First-principles data

We ran r²SCAN on triclinic tantalum tungsten molybdenum phosphide TaWMo4P6 in P1 and found that its a-axis lattice constant is 5.627 angstrom, its lattice parameter b is 5.627 angstrom and its c-axis lattice parameter is 7.185 angstrom. When orthorhombic cesium magnesium cadmium arsenide CsMg2Cd2As3 in Pmmm is calculated with r²SCAN, the a-axis lattice constant is 4.475 angstrom, the lattice parameter b is 4.509 angstrom and the c-axis lattice parameter is 10.91 angstrom. When trigonal BaFeTeO6 in P312 is calculated with r²SCAN, the a-axis lattice constant is 5.090 angstrom and the c-axis lattice parameter is 5.805 angstrom. We ran r²SCAN on rhombohedral lanthanum copper oxide LaCuO3 in R-3c and found that its a-axis lattice constant is 5.493 angstrom and its c-axis lattice parameter is 13.17 angstrom. When LaCuO3 (R-3c) is measured, a = 5.499, c = 13.217 Å (trigonal). When a (010) slab of bismuth antimonide Bi5Sb7 (approximately 13 Å in thickness, {11-20}-oriented with respect to the parent hexagonal axes) is calculated with GGA-PBEsol, the a-axis lattice constant is 7.617 angstrom, the lattice parameter b is 8.020 angstrom, the average distance from each atom to its closest neighbor is 2.960 angstrom and the thickness between the outermost atoms is 11.34 angstrom. We ran r²SCAN on orthorhombic barium copper oxide Ba2Cu3O5 in Cmmm and found that its a-axis lattice constant is 3.980 angstrom, its lattice parameter b is 19.45 angstrom, its c-axis lattice parameter is 3.858 angstrom, its crystal density is 6.062 g/cm³, its average distance from each atom to its closest neighbor is 2.076 angstrom and its minimum atomic pair distance r_min is 1.869 angstrom. We ran r²SCAN on a B-on-C substitution (B_C) (site 2 of 3) in monoclinic Zr7C3N4 in Cm (substitution level 1/9) and found that its a-axis lattice constant is 5.698 angstrom, its lattice parameter b is 3.289 angstrom, its c-axis lattice parameter is 18.89 angstrom, its average distance from the dopant site to its 6 nearest neighbors is 2.342 angstrom and its per-atom volume change ΔV/V_0 is 0.575 %. When a Sn-on-In substitution (Sn_In) in orthorhombic InGa3N2As2 in Cmm2 (substitution level 1/4) is calculated with r²SCAN, the a-axis lattice constant is 7.331 angstrom, the lattice parameter b is 7.440 angstrom, the c-axis lattice parameter is 5.175 angstrom, the average distance from the dopant site to its 4 nearest neighbors is 2.352 angstrom and the per-atom volume change ΔV/V_0 is 0.431 %.